Simulation summary

1. Mg2HgCdSe4 (P3m1): PBEsol+D3 volume 27.1 Å³/atom
2. Ag₂Nb (Immm), on the lattice of NbPt2: r2SCAN meta-GGA transverse speed of sound in a polycrystal 2.341 km/s, elastic Debye temperature 313.1 K